Task: estimate the r2SCAN+rVV10 result for Ga4SnS7 in No. 7.
Answer: magnetization M 0.00 μ_B/atom

Q: What does DFT (r2SCAN) give for TaNbC in No. 156?
A: The magnetization M is 0.00 μ_B/atom.

Task: estimate the r2SCANh result for BeSiAsP in No. 9.
Answer: magnetization M 0.00 μ_B/atom

Task: estimate the DFT (r2SCAN) result for Pd in No. 225.
Answer: magnetization M 0.42 μ_B/atom

Q: What does DFT (r2SCAN) give for Ba4Au7ScF32 in No. 1?
A: The magnetization M is 0.00 μ_B/atom.

Task: estimate the DFT (r2SCAN) result for Pt2CuIn in No. 123.
Answer: magnetization M 0.00 μ_B/atom

Task: estimate the r2SCAN+rVV10 result for Cd3GaSbTe3 in No. 160.
Answer: magnetization M 0.00 μ_B/atom

Q: What does DFT (r2SCAN) give for LiGaMo2O8 in No. 2?
A: The magnetization M is 0.00 μ_B/atom.

Q: What does r2SCAN+rVV10 give for Ti7WN8 in No. 225?
A: The magnetization M is 0.00 μ_B/atom.

Task: estimate the r2SCAN+rVV10 result for Pr4Rh3Cu in Pmm2 (remark: 4f moments left out).
Answer: magnetization M 0.00 μ_B/atom

Q: What does r2SCAN+U give for ZrVO4 in No. 88 (remark: the magnetic order is undecided)?
A: The magnetization M is 0.17 μ_B/atom.

Task: estimate the HSE06+D3 result for chalcopyrite CdSiAs2.
Answer: magnetization M 0.00 μ_B/atom

Task: estimate the r2SCANh result for B1 InN.
Answer: magnetization M 0.00 μ_B/atom

Task: estimate the r2SCAN+rVV10 result for L21 MgNi2Sb.
Answer: magnetization M 0.00 μ_B/atom

Task: estimate the r2SCANh result for CrVMoO7 in No. 2.
Answer: magnetization M 0.00 μ_B/atom

Q: What does DFT-PBEsol give for L12 Ni3Ge in No. 221?
A: The magnetization M is 0.00 μ_B/atom.

Task: estimate the r2SCAN+U result for Mg3ZnV16O36 in No. 1 (remark: the magnetic order is undecided).
Answer: magnetization M 0.00 μ_B/atom

Task: estimate the vdW-DF3-opt2 result for ScInO in No. 166.
Answer: magnetization M 0.00 μ_B/atom

Q: What does hybrid DFT (HSE06) give for BaSrZnWO6 in No. 216?
A: The magnetization M is 0.00 μ_B/atom.

Task: estimate the r2SCAN+rVV10 result for Sr4Ni in No. 64.
Answer: magnetization M 0.00 μ_B/atom

Q: What does DFT (r2SCAN) give for Sr3Bi5 in No. 43?
A: The magnetization M is 0.00 μ_B/atom.

Task: estimate the DFT (r2SCAN) result for Dy3Ni2B2N3 in No. 139 (remark: 4f moments left out).
Answer: magnetization M 0.00 μ_B/atom

Q: What does DFT (r2SCAN) give for TiW7 in No. 229?
A: The magnetization M is 0.00 μ_B/atom.

Q: What does BEEF-vdW give for Ta6V7 in No. 166?
A: The magnetization M is 0.00 μ_B/atom.

Q: What does r2SCAN+U give for LiZnVO4 in R3?
A: The magnetization M is 0.00 μ_B/atom.

Task: estimate the r2SCAN+rVV10 result for Bi2O2Te in No. 139.
Answer: magnetization M 0.00 μ_B/atom

Task: estimate the r2SCAN+U result for Li4Ni3Fe3W2O16 in No. 8.
Answer: magnetization M 0.14 μ_B/atom

Q: What does r2SCAN+U+rVV10 give for α-CuV2O6 in P-1?
A: The magnetization M is 0.00 μ_B/atom.

Q: What does r2SCAN+rVV10 give for L12-ordered Pt3Cu?
A: The magnetization M is 0.00 μ_B/atom.

Task: estimate the DFT-PBEsol result for yttrium gallium garnet (Y3Ga5O12).
Answer: magnetization M 0.00 μ_B/atom

Q: What does DFT (r2SCAN) give for Ra3Bi2O8 in R-3m?
A: The magnetization M is 0.00 μ_B/atom.

Task: estimate the DFT (r2SCAN) result for BaCa2Si3O9 in No. 2.
Answer: magnetization M 0.00 μ_B/atom